Relaxed structures from a DFT study of interstitial H near the interface of amorphous ZrO2 on amorphous Al2O3

They can include metastable forms and reference structures, such as a clean host or a free molecule. Learned potentials proposed many of the starting structures, and made any amorphous part.

A periodic cell (Al104HO316Zr80, net moment 1 μB), relaxed in HSE06:
501
Lattice="11 11 0 -11 11 0 0 0 23.5601" pbc="T T T"
Al -3.261 5.626 0.049
O 0.712 4.503 0.092
Zr 0.035 6.551 0.147
Al 3.291 7.126 0.075
Al 3.316 18.096 0.08
O 0.694 15.494 0.16
Zr 0.025 17.539 0.191
Zr 1.098 9.451 0.396
Zr -6.389 13.243 0.428
Zr 1.106 20.446 0.378
O -1.382 3.081 0.47
O 3.736 5.391 0.537
O -3.879 7.195 0.548
O 7.163 7.267 0.472
O -8.694 11.143 0.542
Zr 4.607 13.23 0.455
O -1.419 14.066 0.516
O 2.278 11.138 0.593
O 3.748 16.384 0.557
Zr -2.902 12.769 0.807
Zr 8.116 12.834 0.844
Zr -6.508 9.931 1.004
Zr 4.463 9.973 1.04
O -0.895 8.268 1.053
Zr -2.948 8.848 1.057
Zr 8.057 8.908 1.056
O -0.885 19.3 1.075
O 1.681 7.548 1.243
O 1.648 18.559 1.284
O -6.614 7.733 1.42
O 4.377 7.731 1.431
O -2.448 10.922 1.427
O 8.544 10.97 1.428
O 0.882 1.935 1.649
O -3.603 15.99 1.606
O -3.594 4.902 1.659
O -4.692 9.759 1.719
O 6.301 9.779 1.722
O 0.828 12.93 1.685
Zr -5.62 5.736 1.942
Zr 5.313 5.736 1.911
O 4.344 12.037 2.008
O -6.733 12.073 1.998
O -6.034 14.634 2.024
O 4.95 14.637 2.026
Zr -0.032 3.841 2.099
O -0.678 5.878 2.102
O -0.799 16.848 2.112
Zr -0.036 14.79 2.165
O 0.749 9.773 2.389
O 0.787 20.853 2.384
O -7.668 9.832 2.632
O -4.093 12.59 2.581
O 6.944 12.648 2.626
O 3.309 9.838 2.688
Zr -8.882 11.565 2.666
Zr 2.049 11.558 2.769
O 1.566 4.244 3.124
Zr -0.354 7.988 3.065
O -2.508 8.909 3.11
O 8.487 8.954 3.12
O 1.55 15.319 3.092
Zr -0.349 19.058 3.08
Zr 2.983 7.895 3.228
Zr 2.987 18.899 3.222
O -1.513 3.4 3.416
O 3.922 6.088 3.385
O -4.383 6.681 3.413
O 6.641 6.702 3.37
Zr -3.582 10.754 3.368
Zr 7.378 10.792 3.359
Zr -2.741 16.343 3.412
O 3.904 17.113 3.386
Zr -2.697 5.255 3.557
Zr -5.87 13.345 3.619
Zr 5.131 13.401 3.637
O -1.557 14.582 3.564
O 1.288 7.025 3.88
O 1.261 18.071 3.906
O 3.239 12.577 4.112
H 0.312 1.785 4.245
O -2.004 11.681 4.248
O -7.759 12.469 4.158
O -4.083 14.933 4.216
O 6.777 14.904 4.235
O 8.951 11.658 4.291
O 0.776 0.953 4.396
O -1.593 6.93 4.422
O -1.605 17.967 4.392
O -4.898 9.618 4.473
O 6.105 9.621 4.487
O 0.94 11.702 4.463
Zr 2.617 4.969 4.6
Zr 2.599 15.999 4.608
O -6.639 14.86 4.717
O 4.303 14.905 4.744
Zr -3.545 7.931 4.858
Zr 7.448 7.955 4.875
O -0.07 19.991 4.937
O -0.065 8.923 4.96
Zr -2.681 13.484 5.025
Zr 8.274 13.551 4.999
O 3.484 8.389 5.108
O -7.516 8.459 5.085
O -4.583 12.512 5.189
O 6.368 12.514 5.221
Zr -0.615 10.782 5.535
Zr 10.274 10.781 5.593
O 1.776 3.372 5.664
O -3.49 5.956 5.706
O -2.463 9.557 5.699
O 1.749 14.407 5.657
O -3.486 16.987 5.693
O 8.552 9.506 5.769
Zr 2.278 12.41 5.956
Zr -5.181 15.74 5.98
Zr 5.766 15.768 5.997
Zr -0.117 7.148 6.108
Zr 4.755 9.468 6.145
Zr -8.64 12.417 6.066
Zr -0.118 18.167 6.09
O 1.593 5.915 6.17
Zr -6.21 9.46 6.152
O 1.581 16.952 6.182
O -0.999 1.927 6.284
O -0.787 5.158 6.317
O 4.087 11.423 6.308
O -0.998 12.922 6.269
O -0.798 16.189 6.297
O -6.868 11.439 6.388
O 4.16 5.894 6.465
O 4.136 16.953 6.475
O -4.512 8.326 6.639
O -3.287 3.453 6.741
O 6.467 8.329 6.652
O -9.761 10.876 6.665
O -3.275 14.482 6.689
O 1.256 10.868 6.782
Zr 0.751 4.13 7.24
O -6.111 14.273 7.212
O 4.848 14.29 7.212
Zr 0.736 15.148 7.237
Zr 5.724 12.437 7.404
O 1.105 19.14 7.441
Zr -2.516 5.22 7.518
O 1.117 8.089 7.458
Zr -5.218 12.44 7.467
Zr -2.495 16.248 7.53
Zr -3.182 9.699 7.578
Zr 7.76 9.694 7.617
O -1.078 10.45 7.601
O 9.906 10.481 7.636
O -3.2 11.809 7.642
O 7.751 11.788 7.638
Zr 2.889 6.897 7.671
O -1.588 7.285 7.664
Zr 2.864 17.925 7.7
O -1.575 18.28 7.681
O 1.67 2.314 7.928
O -5.161 10.372 7.934
O 5.786 10.377 7.917
O 1.561 13.335 7.923
O -4.584 5.304 7.968
O 3.763 8.74 7.953
O -7.227 8.759 7.956
O -4.556 16.312 7.952
Zr -1.492 1.627 8.249
Zr -1.416 12.604 8.247
O -0.956 3.716 8.436
O -0.99 14.736 8.414
O 1.58 5.446 8.549
Zr 0.751 9.867 8.464
Zr 0.755 20.916 8.453
O 1.55 16.474 8.556
O 3.984 12.012 8.908
O -6.906 12.061 9.004
Zr 5.11 15.236 9.04
Zr -5.863 15.256 9.029
O 6.16 13.427 9.21
O -4.764 13.468 9.219
O 4.115 6.076 9.441
O 0.008 0.782 9.511
O -2.391 5.567 9.546
O -2.63 9.236 9.474
O 8.362 9.243 9.488
Zr -6.655 10.065 9.54
Zr 4.317 10.052 9.534
O 0.022 11.727 9.522
O 4.098 17.073 9.452
O -2.385 16.586 9.563
O 3.266 3.656 9.783
O 2.203 10.411 9.812
O -8.778 10.484 9.755
Zr -8.719 12.807 9.833
Zr 2.275 12.787 9.777
O 3.221 14.656 9.777
Zr -1.526 7.429 9.909
Zr -1.515 18.442 9.917
O 0.063 8.701 10.046
O 0.072 19.754 10.014
O -2.073 2.187 10.126
O -2.013 13.175 10.118
O -5.227 8.526 10.179
O 5.776 8.516 10.167
O 2.306 7.401 10.313
O 2.29 18.417 10.292
Zr 2.178 5.332 10.49
Zr 2.15 16.343 10.491
Zr -1.387 4.061 10.618
O 0.827 14.755 10.649
Zr -1.384 15.058 10.618
O 0.876 3.722 10.652
O -5.148 10.964 10.725
O 5.845 10.96 10.68
O -0.364 6.058 11.094
Zr -6.525 7.3 11.091
Zr 4.484 7.294 11.098
Zr -5.418 12.908 11.063
Zr 5.627 12.898 11.096
O 5.609 15.049 11.069
O -5.385 15.066 11.061
O -0.35 17.094 11.097
Zr -3.692 9.62 11.191
Zr 7.286 9.616 11.2
O -7.348 9.146 11.431
Zr -0.799 0.865 11.454
O 3.677 9.128 11.456
Zr -0.782 11.864 11.462
O -7.316 12.639 11.499
O 3.72 12.618 11.461
O -2.537 7.849 11.59
Zr 1.571 8.95 11.57
O -2.529 18.863 11.599
Zr 1.558 19.948 11.574
O 1.31 12.461 11.739
O 1.286 1.44 11.769
O -2.735 11.321 11.915
O 8.245 11.325 11.922
O -2.745 4.477 12.128
O -2.735 15.473 12.133
O -0.816 2.745 12.239
O 3.272 5.917 12.209
O -4.825 6.577 12.194
O 6.189 6.578 12.201
O 3.258 16.936 12.202
Al -4.464 4.847 12.27
O -0.023 10.121 12.29
O -0.807 13.742 12.258
Al -4.455 15.845 12.27
O -0.038 21.118 12.286
Al 0.886 3.187 12.377
Al 0.894 14.191 12.367
Al -0.214 6.283 12.864
Al -8.276 12.226 12.948
Al 2.748 12.232 12.916
O -4.535 13.089 12.887
O 6.481 13.099 12.921
Al -0.213 17.289 12.87
O 1.147 7.46 13.012
O 1.143 18.476 13.012
Al -3.435 7.351 13.113
Al -3.429 18.353 13.121
O 0.685 4.79 13.222
O -4.016 9.103 13.156
O 6.978 9.104 13.164
O 0.7 15.8 13.215
O -8.89 10.472 13.415
O 2.121 10.485 13.406
Al -2.884 12.339 13.486
Al 8.119 12.341 13.502
O 2.2 2.897 13.566
O 2.212 13.899 13.554
O -1.881 6.321 13.683
O -1.878 17.32 13.688
Al 2.766 6.591 13.812
O 4.249 11.655 13.835
O -1.169 11.758 13.839
O 9.833 11.763 13.838
Al 2.769 17.59 13.815
O -6.769 11.655 13.85
O -4.369 4.643 14.031
O -4.367 15.636 14.031
Al -2.584 4.566 14.125
O -7.436 8.195 14.133
O 3.562 8.194 14.144
Al 0.327 10.683 14.062
Al -2.581 15.562 14.13
Al 0.318 21.678 14.061
O -2.346 2.833 14.434
Al -7.419 10.02 14.441
Al 3.584 10.024 14.435
Al -5.371 12.542 14.376
Al 5.634 12.537 14.401
O -2.357 13.825 14.431
O 4.399 5.882 14.67
O -3.97 11.469 14.687
O 7.039 11.466 14.703
O 4.395 16.882 14.66
Al -4.141 9.698 14.825
Al 6.862 9.696 14.836
Al 1.52 15.077 14.85
Al 1.517 4.077 14.855
O -4.214 7.332 14.899
O 6.79 7.333 14.906
O 0.845 1.187 15.097
Al -0.784 2.122 15.092
O 0.845 12.194 15.095
Al -0.787 13.121 15.082
Al -6.081 7.551 15.185
Al 4.919 7.55 15.192
O 1.96 5.819 15.252
Al -5.578 15.631 15.298
Al 5.418 15.635 15.297
O 1.957 16.823 15.253
O -5.811 9.502 15.426
O 5.19 9.503 15.431
O -0.191 9.643 15.395
O -0.197 20.64 15.399
O -0.179 3.829 15.495
O -5.764 13.832 15.538
O 5.232 13.842 15.539
O -0.182 14.833 15.482
O -2.777 9.186 15.826
O 8.223 9.184 15.839
O -2.578 5.213 15.963
O -7.954 10.771 15.967
O 3.052 10.782 15.958
O -2.576 16.208 15.969
Al -2.802 7.318 16.085
Al -2.8 18.315 16.094
O 2.379 3.174 16.179
Al -8.82 12.319 16.236
Al 2.181 12.324 16.233
O 2.376 14.18 16.179
O -1.029 7.087 16.387
O -1.028 18.082 16.392
Al -1.684 10.423 16.539
O -1.393 12.223 16.487
O 9.606 12.221 16.492
Al -0.778 5.186 16.61
Al 9.315 10.422 16.551
Al -0.774 16.18 16.614
Al 0.048 8.462 16.687
Al 0.047 19.459 16.69
O -6.668 7.376 16.846
O 4.342 7.383 16.857
Al 2.23 6.236 16.993
Al 2.232 17.234 16.997
O -5.152 15.885 17.057
O 5.841 15.887 17.058
Al -6.659 10.303 17.179
Al 4.35 10.312 17.174
O 1.618 7.912 17.338
Al -5.512 13.422 17.311
Al 5.488 13.435 17.313
O 1.613 18.908 17.349
O -5.735 11.751 17.43
O 5.27 11.764 17.394
Al -3.37 4.661 17.501
O 0.693 5.495 17.54
O -3.769 13.847 17.53
O 7.234 13.855 17.528
Al -3.365 15.651 17.507
O 0.693 16.491 17.548
O -3.649 7.159 17.672
Al -2.511 12.654 17.745
O -3.642 18.16 17.684
O -0.653 9.71 17.813
O -2.99 10.975 17.808
O 8.019 10.975 17.825
Al 8.487 12.657 17.752
O -0.651 20.704 17.82
O -8.54 12.528 17.942
O 2.456 12.534 17.942
Al 2.518 3.372 17.968
Al -5.389 7.628 18.001
Al 5.62 7.64 18.01
Al 2.515 14.374 17.973
O -1.445 4.371 18.105
O 3.173 5.173 18.064
O -1.441 15.354 18.107
O 3.172 16.171 18.069
O -5.458 9.355 18.195
O 5.556 9.368 18.204
O -8.027 10.05 18.405
O 2.979 10.065 18.395
Al 4.884 4.985 18.621
O -6.614 14.168 18.578
O 4.388 14.167 18.585
Al 4.881 15.982 18.632
Al 2.131 8.653 18.873
Al -4.108 10.228 18.9
Al 6.913 10.222 18.925
Al 2.118 19.642 18.889
O 1.139 3.535 19.136
O 1.143 14.538 19.148
Al 0.121 5.042 19.219
O -3.414 5.113 19.243
Al 0.121 16.04 19.231
O -3.403 16.104 19.249
O -1.904 2.062 19.325
O -1.907 13.043 19.323
O -5.71 6.582 19.356
O 5.297 6.582 19.356
Al -0.322 10.375 19.426
Al -8.329 11.487 19.447
Al 2.664 11.497 19.449
Al -0.326 21.367 19.435
Al -3.005 6.948 19.452
Al -2.993 17.938 19.46
O -1.274 6.84 19.659
O -3.343 8.841 19.698
O 7.681 8.832 19.714
O -10.152 11.611 19.75
O -1.263 17.813 19.674
Al -2.223 3.837 19.771
O 0.667 8.977 19.828
O 0.839 11.627 19.757
Al -2.213 14.82 19.776
O 0.654 19.964 19.848
O 1.115 6.23 20.162
O 3.035 7.92 20.17
O 1.115 17.215 20.188
O 3.02 18.906 20.187
O -4.328 11.405 20.282
O 6.681 11.417 20.286
Al 0.986 2.289 20.377
Al 0.978 13.302 20.403
O -5.673 15.427 20.447
O -8.262 12.989 20.459
O 2.73 12.992 20.47
O 5.312 15.433 20.461
Al 0.001 7.542 20.594
O -1.568 10.781 20.582
O 9.434 10.805 20.584
Al -7.039 14.208 20.571
Al 3.952 14.21 20.592
Al 0 18.526 20.62
O -0.78 4.244 20.73
Al -2.767 12.264 20.719
Al 8.234 12.287 20.728
O -0.772 15.211 20.744
O -7.27 10.618 20.769
O 3.73 10.625 20.76
Al 2.685 6.309 20.997
Al 2.678 17.29 21.03
O -3.192 14.024 21.06
O 7.8 14.042 21.055
Al -5.289 6.066 21.186
Al 5.704 6.073 21.171
O -3.761 6.958 21.155
O -3.749 17.948 21.167
O 2.967 4.524 21.325
Al -3.775 8.686 21.401
Al 7.24 8.682 21.419
Al -7.055 8.862 21.389
Al 3.953 8.874 21.388
O 2.955 15.509 21.369
Al -5.751 11.277 21.455
Al 5.248 11.28 21.451
O -5.96 13.22 21.601
O 5.039 13.219 21.606
O -5.36 9.354 21.724
O 5.653 9.36 21.693
Al -4.648 14.458 21.847
O -6.691 6.935 21.941
O 4.312 6.948 21.933
Al 6.349 14.453 21.861
O 0.425 2.397 22.074
O 0.421 13.396 22.111
O 0.049 8.053 22.298
Al -1.508 10.611 22.332
Al 9.494 10.657 22.335
O 0.055 19.031 22.327
Al -0.676 3.85 22.523
O -2.583 11.989 22.496
O 8.435 12.035 22.51
O -4.607 5.06 22.6
O 1.947 6.348 22.649
O -2.629 9.273 22.605
O 8.39 9.308 22.602
Al -0.685 14.839 22.56
O -4.63 16.066 22.591
O 1.939 17.331 22.69
O -1.604 5.487 22.977
O -1.6 16.483 22.962
Al 2.478 4.542 23.089
O -7.896 8.903 23.054
O 3.116 8.926 23.055
O 0.02 10.934 23.096
Al 2.474 15.529 23.143
O 0.038 21.938 23.084
O 5.046 11.342 23.228
O -5.919 11.354 23.238
O 2.752 2.771 23.414
Al 1.242 1.533 23.473
Al 1.233 12.526 23.513
O -4.453 13.698 23.514
O 6.544 13.683 23.523
O 2.734 13.755 23.463
Al -3.27 16.691 23.531

A periodic cell (Al104HO316Zr80, charge -1), relaxed in HSE06:
501
Lattice="11 11 0 -11 11 0 0 0 23.5601" pbc="T T T"
O 0.717 4.51 0.068
Al 3.314 18.114 0.078
Zr 0.013 6.529 0.194
O 0.716 15.492 0.16
Zr 0.035 17.537 0.186
O -1.363 3.076 0.34
Zr 1.115 9.471 0.336
Zr -6.381 13.227 0.446
Zr 1.093 20.441 0.377
O 3.851 5.343 0.497
O -3.99 7.198 0.477
O 7.145 7.259 0.473
O 2.289 11.141 0.513
Zr 4.63 13.205 0.46
O -1.399 14.065 0.517
O -8.689 11.11 0.552
O 3.763 16.398 0.55
Zr -2.895 12.782 0.801
O -1.111 8.137 1.023
Zr -3.057 8.846 1.032
Zr -6.582 9.977 1.034
Zr 8.142 12.889 0.953
Zr 8.043 8.907 1.05
Zr 4.447 9.981 1.059
O -0.92 19.257 1.062
O 1.636 18.554 1.274
O 1.364 7.62 1.445
O -6.644 7.757 1.437
O -2.489 10.916 1.369
O 8.525 10.979 1.436
O 4.337 7.689 1.459
O 0.835 1.87 1.606
O -3.625 4.914 1.555
O -3.585 15.983 1.61
O 6.272 9.742 1.736
O -4.755 9.782 1.741
O 0.863 12.949 1.655
Zr -5.619 5.733 1.899
Zr -0.12 3.696 2.012
Zr 5.349 5.692 1.969
O -6.676 12.042 2.002
O 4.27 11.993 1.994
O 4.95 14.61 2.025
O -0.834 5.691 2.1
O -6.026 14.627 2.06
O -0.777 16.827 2.118
O 0.575 9.936 2.248
Zr 0.003 14.81 2.182
O 0.706 20.824 2.355
O 3.164 9.778 2.631
O 6.825 12.548 2.609
O -4.062 12.623 2.568
O -7.73 9.844 2.686
Zr 2.01 11.573 2.75
Zr -8.97 11.565 2.754
Zr -0.376 8.135 2.947
O -1.819 3.146 2.958
O 1.502 4.202 3.031
O 8.471 8.928 3.107
O -2.517 8.961 3.085
O 1.584 15.319 3.12
Zr -0.342 19.049 3.072
Zr 3.004 18.889 3.241
O -4.259 6.67 3.325
Zr 2.966 7.846 3.251
Zr -3.607 10.769 3.349
Zr -2.674 5.275 3.403
O 3.881 6.043 3.382
O 6.631 6.666 3.402
Zr 7.391 10.756 3.387
Zr -2.71 16.33 3.426
O 3.961 17.101 3.39
Zr -5.842 13.327 3.637
Zr 5.128 13.359 3.639
O -1.529 14.575 3.571
O 1.213 7.023 3.929
O 1.272 18.073 3.891
O -7.756 12.589 4.11
O 3.248 12.554 4.109
O -4.053 14.933 4.227
O 6.88 14.936 4.194
O -1.534 6.961 4.35
O -2.016 11.658 4.255
O 8.954 11.664 4.281
O -1.61 17.946 4.385
Zr 2.604 4.787 4.495
O -4.872 9.619 4.464
O 6.08 9.608 4.492
O -10.048 11.692 4.465
O 0.937 11.732 4.456
Zr 2.671 15.987 4.646
O 4.376 14.885 4.737
O 0.004 9.037 4.806
O -6.604 14.859 4.751
H -1.785 4.336 4.91
Zr -3.486 7.941 4.856
Zr 7.459 7.942 4.901
Zr -2.664 13.472 5.027
Zr 8.34 13.561 4.975
O -0.084 19.954 4.954
O -7.495 8.397 5.103
O 3.471 8.383 5.098
O -4.56 12.494 5.155
O 6.39 12.569 5.246
Zr 10.367 10.818 5.535
O 1.679 3.338 5.64
Zr -0.632 10.797 5.55
O -3.502 6.025 5.72
O -2.404 9.484 5.749
O 8.538 9.526 5.726
O 1.801 14.395 5.666
O -3.463 16.985 5.733
Zr 0.204 7.174 5.783
Zr -8.689 12.386 5.981
Zr 2.291 12.39 5.958
Zr -5.132 15.72 6.023
Zr 5.842 15.73 5.989
O 1.778 5.849 6.088
Zr -6.193 9.446 6.144
Zr -0.108 18.151 6.092
Zr 4.767 9.462 6.162
O 1.588 16.935 6.168
O -1.012 1.945 6.254
O -6.848 11.42 6.302
O 4.107 11.412 6.307
O -0.983 12.902 6.278
O -0.781 16.16 6.289
O 4.124 16.884 6.45
O 4.329 5.952 6.584
O -4.539 8.31 6.598
O -3.32 3.539 6.716
O -0.682 5.588 6.672
O 6.483 8.34 6.664
O -3.242 14.46 6.691
O 1.274 10.841 6.766
O -9.733 10.881 6.792
O -6.07 14.243 7.224
O 4.846 14.276 7.216
Zr 0.743 15.118 7.233
Zr 0.765 4.174 7.261
O 1.1 8.054 7.375
Zr 5.746 12.447 7.411
O 1.107 19.107 7.446
Zr -2.555 5.329 7.545
Zr -5.222 12.366 7.467
Zr 7.794 9.731 7.592
O -1.058 10.427 7.606
O 9.915 10.478 7.598
O -3.212 11.758 7.622
Zr -2.457 16.223 7.552
Zr 2.97 6.873 7.68
Zr -3.139 9.502 7.661
O 7.773 11.821 7.654
Zr 2.877 17.895 7.672
O -1.554 18.252 7.687
O 1.639 2.364 7.927
O -7.236 8.725 7.946
O 5.802 10.385 7.915
O 1.584 13.31 7.916
O -4.621 5.33 7.982
O -2.178 7.571 7.97
O 3.76 8.75 7.958
O -5.164 10.312 7.957
O -4.493 16.242 8.012
Zr -1.441 1.631 8.238
Zr -1.475 12.56 8.249
O -0.95 3.714 8.39
Zr 0.747 9.836 8.443
O -0.983 14.711 8.42
O 1.673 5.443 8.529
O 1.549 16.448 8.546
Zr 0.739 20.879 8.466
O -6.999 11.98 8.899
O 3.996 12.015 8.934
Zr -5.848 15.211 9.044
Zr 5.089 15.232 9.026
O 6.167 13.436 9.215
O -4.819 13.385 9.251
O 4.076 17.062 9.44
O 0.028 0.758 9.506
O 4.156 6.059 9.476
O 8.366 9.238 9.469
Zr -6.671 10.024 9.523
Zr 4.319 10.062 9.545
O 0.009 11.721 9.524
O -2.38 5.552 9.57
O -2.364 16.569 9.583
O -2.548 9.528 9.662
O 3.267 3.638 9.795
O -8.797 10.409 9.813
O 2.195 10.406 9.8
Zr -8.697 12.776 9.777
Zr 2.247 12.77 9.784
O 3.21 14.64 9.794
Zr -1.515 18.43 9.92
Zr -1.608 7.504 9.963
O 0.075 8.678 10.027
O 0.056 19.724 10.047
O -2.023 2.191 10.113
O -2.048 13.166 10.118
O -5.205 8.503 10.167
O 5.776 8.526 10.177
O 2.328 7.395 10.311
O 2.281 18.406 10.303
Zr 2.209 5.329 10.492
Zr 2.134 16.34 10.489
O 0.851 3.779 10.65
Zr -1.373 4.085 10.609
Zr -1.381 15.037 10.62
O -5.221 10.957 10.736
O 5.848 10.968 10.694
O 0.818 14.735 10.656
O -0.407 6.092 11.112
Zr -6.516 7.276 11.083
Zr 4.495 7.302 11.11
Zr -5.359 12.898 11.143
Zr 5.584 12.907 11.081
O -5.355 15.045 11.077
O 5.598 15.059 11.066
O -0.338 17.079 11.102
Zr 7.302 9.628 11.185
Zr -3.744 9.673 11.243
Zr -0.782 0.879 11.445
O -7.322 9.104 11.454
O 3.667 9.137 11.458
Zr -0.825 11.834 11.452
O -7.275 12.636 11.472
O 3.685 12.595 11.467
O -2.625 7.874 11.623
Zr 1.562 8.944 11.555
O -2.532 18.865 11.596
Zr 1.573 19.951 11.562
O 1.313 1.467 11.733
O 1.275 12.436 11.752
O 8.261 11.33 11.909
O -2.803 11.394 11.976
O -2.742 4.472 12.137
O 3.278 5.917 12.219
O -4.848 6.57 12.22
O 6.192 6.576 12.209
O -2.724 15.475 12.158
O 3.249 16.926 12.203
O -0.8 2.745 12.252
Al -4.463 4.842 12.266
O -0.055 10.1 12.295
O -0.83 13.714 12.254
Al -4.445 15.845 12.287
O -0.022 21.134 12.284
Al 0.898 3.2 12.36
Al 0.87 14.17 12.372
Al -0.224 6.291 12.868
Al -8.255 12.24 12.915
Al 2.719 12.219 12.922
O 6.466 13.09 12.899
Al -0.21 17.287 12.872
O 1.15 7.463 13.014
O -4.531 13.14 12.972
O 1.146 18.467 13.026
Al -3.478 7.365 13.147
Al -3.426 18.364 13.116
O 0.687 4.799 13.226
O -4.046 9.122 13.217
O 6.978 9.112 13.153
O 0.671 15.779 13.227
O -8.877 10.491 13.401
O 2.104 10.471 13.411
O 2.215 2.909 13.549
Al 8.117 12.343 13.486
Al -2.882 12.368 13.54
O 2.199 13.892 13.55
O -1.895 6.335 13.696
O -1.877 17.339 13.696
Al 2.758 6.598 13.812
O -6.753 11.663 13.843
O 4.227 11.657 13.845
O 9.824 11.758 13.844
Al 2.756 17.598 13.809
O -1.177 11.75 13.87
O -4.374 4.635 14.028
Al -2.587 4.569 14.113
O 3.566 8.196 14.142
Al -10.677 10.689 14.051
Al 0.313 10.673 14.062
Al -2.572 15.575 14.136
O -4.358 15.654 14.052
O -7.444 8.201 14.155
O -2.354 2.833 14.428
Al -7.422 10.029 14.434
Al 3.576 10.021 14.435
Al 5.627 12.536 14.384
Al -5.378 12.551 14.426
O -2.334 13.845 14.467
O 4.396 5.887 14.682
O -3.971 11.493 14.747
O 7.034 11.47 14.69
O 4.386 16.88 14.663
Al 1.513 4.084 14.841
Al 6.866 9.699 14.827
Al 1.524 15.072 14.849
O -4.233 7.315 14.924
O 6.793 7.346 14.905
Al -4.149 9.725 14.87
O 0.846 1.205 15.078
Al -0.789 2.128 15.077
O 0.853 12.185 15.095
Al -0.77 13.118 15.103
Al -6.093 7.545 15.193
Al 4.924 7.556 15.188
O 1.952 5.828 15.255
Al -5.575 15.643 15.31
Al 5.413 15.632 15.29
O 1.955 16.817 15.253
O 5.195 9.508 15.428
O -0.195 9.639 15.408
O -0.18 20.656 15.399
O -0.181 3.836 15.491
O -5.823 9.511 15.456
O 5.234 13.835 15.532
O -0.164 14.826 15.51
O -5.775 13.85 15.569
O -2.782 9.181 15.847
O 8.237 9.191 15.822
O -2.581 5.215 15.96
O -7.955 10.79 15.956
O 3.047 10.761 15.969
O -2.563 16.221 15.975
Al -2.804 7.308 16.085
Al -2.782 18.32 16.077
O 2.373 3.187 16.169
Al -8.824 12.332 16.219
Al 2.188 12.313 16.231
O 2.389 14.168 16.173
O -1.031 7.085 16.395
O -1.013 18.09 16.386
Al -1.679 10.421 16.549
Al 9.326 10.432 16.538
O -1.376 12.219 16.506
O 9.619 12.233 16.491
Al -0.781 5.184 16.608
Al -0.763 16.185 16.617
Al 0.045 8.458 16.699
Al 0.055 19.469 16.687
O -6.682 7.368 16.854
O 4.356 7.403 16.856
Al 2.218 6.238 16.992
Al 2.24 17.238 16.994
O -5.138 15.909 17.063
O 5.838 15.884 17.05
Al -6.655 10.301 17.162
Al 4.356 10.295 17.173
Al -5.507 13.421 17.328
Al 5.488 13.424 17.302
O 1.617 18.912 17.344
O 1.616 7.913 17.354
O -5.73 11.75 17.427
O 5.264 11.755 17.398
Al -3.377 4.66 17.492
O -3.764 13.855 17.544
O 7.233 13.852 17.526
Al -3.356 15.664 17.513
O 0.683 5.509 17.553
O 0.698 16.501 17.554
O -3.652 7.152 17.672
Al -2.504 12.658 17.75
Al 8.496 12.663 17.748
O -3.617 18.171 17.675
O -0.652 9.705 17.828
O -2.989 10.979 17.812
O 8.019 10.984 17.803
O -0.652 20.711 17.819
O -8.54 12.535 17.926
O 2.442 12.522 17.942
Al 2.525 3.375 17.957
Al -5.392 7.623 17.999
Al 5.646 7.644 17.996
Al 2.517 14.366 17.967
O -1.448 4.362 18.094
O 3.17 5.186 18.058
O -1.44 15.359 18.109
O 3.169 16.164 18.064
O -5.459 9.351 18.19
O 5.57 9.369 18.211
O -8.021 10.053 18.388
O 2.989 10.052 18.412
Al 4.879 4.995 18.611
O -6.617 14.178 18.563
O 4.38 14.152 18.563
Al 4.876 15.969 18.622
Al 2.127 8.648 18.892
Al -4.111 10.225 18.895
Al 6.926 10.237 18.915
Al 2.122 19.649 18.88
O 1.151 3.546 19.127
O 1.14 14.537 19.142
Al 0.121 5.045 19.225
O -3.411 5.113 19.233
Al 0.125 16.048 19.234
O -1.9 2.055 19.324
O -5.716 6.574 19.348
O 5.314 6.589 19.34
O -1.884 13.041 19.322
O -3.391 16.121 19.258
Al -3.002 6.943 19.446
Al -0.325 10.369 19.442
Al -8.324 11.489 19.428
Al 2.666 11.495 19.448
Al -2.957 17.959 19.441
Al -0.331 21.371 19.44
Al -2.229 3.829 19.75
O -1.27 6.843 19.669
O -3.346 8.832 19.687
O 7.726 8.856 19.692
O -10.146 11.612 19.728
O -1.231 17.808 19.656
O 0.842 11.616 19.767
Al -2.209 14.821 19.776
O 0.659 19.97 19.843
O 0.663 8.967 19.85
O 1.1 6.213 20.229
O 3.024 7.91 20.199
O 1.128 17.211 20.192
O 3.021 18.91 20.176
O -4.335 11.408 20.269
O 6.694 11.425 20.285
Al 0.997 2.285 20.353
O -8.252 12.995 20.435
Al 0.979 13.3 20.393
O -5.689 15.432 20.428
O 5.307 15.417 20.424
O 2.734 12.992 20.464
Al -0.011 7.539 20.629
O -1.583 10.77 20.582
O 9.443 10.82 20.603
Al -7.045 14.221 20.579
Al 3.959 14.206 20.593
Al 0.02 18.528 20.618
O -0.781 4.239 20.696
Al -2.771 12.261 20.703
O -7.286 10.624 20.759
O 3.734 10.632 20.769
Al 8.247 12.296 20.752
O -0.772 15.21 20.751
Al 2.674 6.307 21.037
O -3.214 14.014 21.023
O 7.801 14.047 21.041
Al 2.692 17.293 21.025
Al 5.771 6.063 21.117
O -3.765 6.945 21.148
O -3.711 17.976 21.139
Al -5.299 6.05 21.157
O 2.958 4.531 21.357
Al -3.795 8.676 21.383
Al 7.271 8.705 21.393
Al -7.064 8.868 21.382
Al 3.972 8.893 21.368
Al -5.761 11.276 21.444
O 2.967 15.509 21.364
Al 5.267 11.278 21.453
O -5.965 13.225 21.598
O 5.044 13.213 21.619
O -5.371 9.359 21.682
O 5.673 9.361 21.651
Al -4.646 14.448 21.844
O -6.689 6.933 21.928
O 4.386 6.937 21.898
Al 6.366 14.424 21.878
O 0.464 2.399 22.045
O 0.44 13.401 22.105
O 0.084 8.04 22.336
Al -1.545 10.612 22.34
O 0.065 19.029 22.322
Al 9.482 10.691 22.36
Al -0.651 3.859 22.464
O -2.59 12.01 22.478
O 8.433 12.061 22.54
O -4.566 16.068 22.535
O -4.63 5.042 22.561
O -2.669 9.276 22.591
O 8.393 9.321 22.603
Al -0.669 14.839 22.569
O 1.951 17.33 22.685
O 2.029 6.392 22.756
O -1.608 5.515 22.924
O -7.899 8.901 23.045
O -1.588 16.48 22.966
Al 2.498 4.531 23.126
O 3.172 8.88 23.069
O 0.006 10.91 23.056
Al 2.492 15.536 23.135
O 0.05 21.943 23.065
O -5.94 11.348 23.224
O 5.062 11.314 23.229
Al 1.252 1.491 23.446
O 2.755 2.758 23.444
O 2.77 13.767 23.45
Al -3.281 5.666 23.52
Al 3.532 7.072 23.526
Al 1.274 12.552 23.489
O -4.457 13.71 23.514
O 6.566 13.667 23.544
Al -3.256 16.69 23.536
